{"formula": "orthorhombic germanium monosulfide", "case": "+0.8% uniaxial strain parallel to [001]", "xc": "rVV10", "lowest optical phonon at the zone centre (negative if imaginary) [cm⁻¹]": 41.78}
{"formula": "GaNbO4", "sg": "F-43m", "xc": "BLYP", "lowest optical phonon at the zone centre (negative if imaginary) [cm⁻¹]": 39.75}
{"formula": "Hg₃ZnSe₂Te₂", "sg": "R3m, no. 160", "xc": "DFT (LDA)", "lowest optical phonon at the zone centre (negative if imaginary) [cm⁻¹]": 19.91}
{"formula": "Li₄AgCl₅", "sg": "R3m, no. 160", "case": "uniaxial strain ∥ [11̄00]: +2%, transverse dimensions constant", "xc": "DFT-r2SCAN", "lowest optical phonon at the zone centre (negative if imaginary) [cm⁻¹]": 20.55, "mean electronic relative permittivity": 2.591, "long-wavelength refractive index (mean over directions)": 1.610}
{"formula": "CaMgZn₂Al", "sg": "I4̄m2, no. 119", "xc": "SOGGA", "lowest optical phonon at the zone centre (negative if imaginary) [cm⁻¹]": 107.0}
{"formula": "Sn₂S₃Te", "sg": "Pm, no. 6", "xc": "rVV10", "lowest optical phonon at the zone centre (negative if imaginary) [cm⁻¹]": 57.65}
{"formula": "polonium dioxide", "sg": "Fm3̄m, no. 225", "case": "+2% biaxial strain parallel to (001)", "xc": "SOGGA", "lowest optical phonon at the zone centre (negative if imaginary) [cm⁻¹]": 92.04}
{"formula": "CaBi₂ZrO₆", "sg": "R3, no. 146", "xc": "DFT-PBEsol", "lowest optical phonon at the zone centre (negative if imaginary) [cm⁻¹]": 76.93, "mean electronic relative permittivity": 5.724, "long-wavelength refractive index (mean over directions)": 2.392, "birefringence (extraordinary less ordinary index)": -0.079}
{"formula": "calcium oxide", "sg": "P6₃/mmc, no. 194", "case": "+0.75% biaxial strain parallel to (0001)", "xc": "DFT-PBEsol", "lowest optical phonon at the zone centre (negative if imaginary) [cm⁻¹]": 177.2, "mean electronic relative permittivity": 3.928, "long-wavelength refractive index (mean over directions)": 1.982, "birefringence (extraordinary less ordinary index)": 0.040, "expt.": "unstrained CaO (Fm-3m): electronic permittivity 3.4 (from n squared); unstrained CaO (NaCl type, Fm-3m): refractive index 1.84 (average over various wavelengths)"}
{"formula": "Rb2LiIrBr6", "sg": "P-3m1", "xc": "rev-vdW-DF2", "lowest optical phonon at the zone centre (negative if imaginary) [cm⁻¹]": 27.38}
{"formula": "BaSiP2O8", "sg": "C2/m", "case": "at 6 GPa", "xc": "DFT-PBEsol", "lowest optical phonon at the zone centre (negative if imaginary) [cm⁻¹]": 93.20, "mean electronic relative permittivity": 3.006, "long-wavelength refractive index (mean over directions)": 1.734}
{"formula": "ScIrGa₂", "sg": "Cmcm, no. 63", "xc": "DFT-HSE06", "lowest optical phonon at the zone centre (negative if imaginary) [cm⁻¹]": 78.49}